Computed values

formula	symmetry	method	result
orthorhombic BaLa2CrO5	#71	r²SCAN+U	density-of-states mass of conduction electrons 0.92 m_e; effective conduction band density of states (300 K) 2.2e+19 cm^-3; energy separation to the next conduction band of the same spin 0.97 eV; hole effective mass 15 m_e; valence band DOS mass 11 m_e; effective valence band density of states (300 K) 9.5e+20 cm^-3
monoclinic Ag5Rh2F12	#12	r²SCAN	density-of-states mass of conduction electrons 8.4 m_e; effective conduction band density of states (300 K) 6.1e+20 cm^-3; energy separation to the next conduction band of the same spin 0.56 eV; hole effective mass 6.8 m_e; valence band DOS mass 5.8 m_e; effective valence band density of states (300 K) 3.5e+20 cm^-3
RbAl(SeO3)(SeO4)	R-3m	r²SCAN	density-of-states mass of conduction electrons 1.1 m_e; effective conduction band density of states (300 K) 2.7e+19 cm^-3; energy offset of the second conduction band from the first 0.22 eV; hole effective mass 2.1 m_e; valence band DOS mass 3.5 m_e; effective valence band density of states (300 K) 1.6e+20 cm^-3
Cs4PdAs2S8	P-1	r²SCAN+rVV10	density-of-states mass of conduction electrons 8.9 m_e; effective conduction band density of states (300 K) 6.6e+20 cm^-3; energy offset of the second conduction band from the first 0.13 eV; hole effective mass 5.2 m_e; valence band DOS mass 5.0 m_e; effective valence band density of states (300 K) 2.8e+20 cm^-3
orthorhombic Sr3Al2O5Cl2	#19	r²SCAN	density-of-states mass of conduction electrons 0.41 m_e; effective conduction band density of states (300 K) 6.6e+18 cm^-3; energy offset of the second conduction band from the first 1.05 eV; hole effective mass 17 m_e; valence band DOS mass 12 m_e; effective valence band density of states (300 K) 1.1e+21 cm^-3
trigonal BiMgInBr6	#163	r²SCAN+rVV10	density-of-states mass of conduction electrons 2.7 m_e; effective conduction band density of states (300 K) 1.1e+20 cm^-3; energy offset of the second conduction band from the first 0.00 eV; hole effective mass 0.88 m_e; valence band DOS mass 1.4 m_e; effective valence band density of states (300 K) 4.2e+19 cm^-3
monoclinic BiMnO4	#13	r²SCAN+U	density-of-states mass of conduction electrons 2.8 m_e; effective conduction band density of states (300 K) 1.2e+20 cm^-3; energy separation to the next conduction band of the same spin 0.04 eV; hole effective mass 3.0 m_e; valence band DOS mass 5.9 m_e; effective valence band density of states (300 K) 3.6e+20 cm^-3
triclinic KUH2Cl8	#2	r²SCAN+rVV10	density-of-states mass of conduction electrons 7.5 m_e; effective conduction band density of states (300 K) 5.2e+20 cm^-3; energy separation to the next conduction band of the same spin 0.01 eV; absolute energy difference between the majority- and minority-spin conduction band edges 0.31 eV; valence band DOS mass 23 m_e; effective valence band density of states (300 K) 2.8e+21 cm^-3